Computed values

Crystal & Space group & Case & observed & Theory & Remark & Result \\
\hline
Cu11Zn4GeSe16 & R3m & - & - & DFT (r2SCAN) & - & mean atomic volume 21.0 Å³/atom \\
ErTeI & Pmmn & - & - & hybrid DFT (HSE06) & 4f levels left out & computed minimum direct energy gap 1.97 eV; computed band gap with SOC 1.68 eV \\
SmAcBe$_2$O$_5$ & #14 & - & - & DFT (r2SCAN) & - & E$_f$ -3.33 eV/atom \\
Ag2ZnSiTe4 & I-4 & temperature: 300 & - & r²SCAN+rVV10 & - & largest eigenvalue of κ$_{lat}$ (r2SCAN, phonon BTE, T = 300 K) 1.03 W/m·K; isotope-pure κ$_{ph}$ at room temperature, averaged over directions (BTE, r2SCAN) 1.02 W/m·K; 4ph scattering rate Γ$_{4ph}$ normalised by the total rate for heat-carrying modes at room temperature (BTE with r2SCAN force constants) 26.2 %; phonon mean free path at 50% cumulative lattice thermal conductivity at room temperature (BTE, r2SCAN) 32.4 nm; r2SCAN-BTE κ$_l$ ∥ a at room temperature 1.03 W/m·K; κ$_{ph}$(300 K) parallel to b from the Peierls–Boltzmann equation at the r²SCAN level 1.03 W/m·K \\
YSc$_2$Zr & #166 & - & - & DFT (PBEsol) & - & mean atomic volume 24.7 Å³/atom \\
BeAl$_2$Se$_4$ & #31 & - & - & hybrid DFT (HSE06) & - & computed band gap 3.46 eV \\
Y$_4$BS$_3$ & #139 & (1 0 0) surface plane & - & DFT (PBEsol) & - & γ$_{surf}$ 0.81 J m⁻² \\
Mo$_2$Al$_3$B$_2$ & #65 & - & - & DFT (PBEsol) & - & E$_f$ -0.32 eV/atom \\
Ba3La2Te10 & I4/mmm & (110) surface & - & r²SCAN+rVV10 & - & γ$_{surf}$ 0.46 J m⁻² \\
rhombohedral GeTe & - & - & - & hybrid DFT (HSE06) & - & computed minimum direct energy gap 1.08 eV \\
MgAl2O4 spinel & Fd-3m & temperature: 300 & thermal conductivity = 15.1 W/(m K) (spinel, ceramic) & DFT (r2SCAN) & - & largest eigenvalue of κ$_{lat}$ (r2SCAN, phonon BTE, T = 300 K) 35.79 W/m·K; isotope-pure κ$_{ph}$ at room temperature, averaged over directions (BTE, r2SCAN) 36.24 W/m·K; 4ph scattering rate Γ$_{4ph}$ normalised by the total rate for heat-carrying modes at room temperature (BTE with r2SCAN force constants) 2.7 %; phonon mean free path at 50% cumulative lattice thermal conductivity at room temperature (BTE, r2SCAN) 87.1 nm; r2SCAN-BTE κ$_l$ ∥ a at room temperature 35.79 W/m·K; κ$_{ph}$(300 K) parallel to b from the Peierls–Boltzmann equation at the r²SCAN level 35.79 W/m·K \\
PrFeN2 & Cmcm & double counting: following, bands: pbesol, kelvin: 600, wavelength: 633 & - & PBEsol+DMFT at 600 K with a U on the anions & as a metal, which may be false; 4f levels left out & E$_g$ from paramagnetic DMFT optics 0.0 eV; reflectance at a wavelength of 633 nm from dynamical mean-field theory 30 %; α$_{DMFT}$(λ = 633 nm) 25.6 per μm; conductivity spectral weight from 0 to 0.5 eV in DMFT, normalised to its band-theory value 13 %; α$_{sol}$ (flat metal surface, DMFT) 70 %; daylight transmittance of a 10 nm film of the metal from dynamical mean-field theory 53 % \\
chalcopyrite ZnSnP2 & I-42d & - & - & G0W0 from r²SCAN (with r²SCAN's spin-orbit coupling added) & - & computed direct bandgap E$_g$,dir (G0W0 with SOC) 1.64 eV; computed G0W0+SOC direct–fundamental gap difference 0.00 eV \\
Hg$_2$ZrTe$_2$ & #160 & - & - & r²SCAN+rVV10 & - & ratio of the second-largest to the largest principal plasma energy 1; solar absorptance α$_s$ (flat surface) 54 %; visible light transmittance of a film 10 nm thick 35 %; plasmonic FOM (−Re ε/Im ε) at 633 nm 0.00; optical reflectivity at a wavelength of 633 nm 44 %; polarised reflectance contrast ΔR at 633 nm 9 points \\
L12 TiAl$_3$ & - & (2 2 1) surface plane & - & DFT (r2SCAN) & - & WF 4.24 eV \\
LiAlSi & #216 & gap: HSE06, wavelength: 365, period: 100, width: 30, height: 150 & - & an index that was given by hand & with an index that was given by hand & wire-grid extinction ratio (ER) at λ = 365 nm 65.6 dB; transmission of the wire grid at 365 nm 58 %; optical constant n of the film at a wavelength of 365 nm 4.04; film extinction coefficient at 365 nm 2.41 \\
K$_2$Pt$_2$Ge & #15 & - & - & DFT (r2SCAN) & - & bulk modulus B 58 GPa \\
IrBe$_2$ & #63 & - & - & r²SCAN+rVV10 & - & bulk modulus B 222 GPa \\
NiAlO$_2$ & #11 & - & - & r²SCAN+U & - & mean atomic volume 9.9 Å³/atom \\
Y2AlMoO6 & P21/c & temperature: 300 & - & r²SCAN+U & - & four-phonon contribution to the total scattering rate of heat-carrying phonons at room temperature (BTE, r2SCAN+U) 9.5 %; mean free path at which the normalized cumulative κ$_{ph}$ reaches 0.5 at room temperature in r²SCAN+U BTE calculations 47.4 nm \\
Cs$_3$Pt$_3$In$_5$ & #187 & - & - & r²SCAN, from the optical spectrum & - & plasma frequency of the conduction electrons 2.40 eV \\
ZrGeO$_4$ & #65 & - & - & DFT (r2SCAN) & - & magnetic moment per atom 0.00 μB/atom \\
CaAg2 & Imma & - & - & r²SCAN, for the best-conducting or the mean polarisation & above a zero of ε1 at 3.87 eV that is too damped to count & lowest plasmon energy for the electric field along the most conductive direction or averaged over directions 8.62 eV \\
Li2PdH3 & Immm & - & - & linear response in PBEsol & - & electron-phonon mass enhancement parameter λ 0.70 \\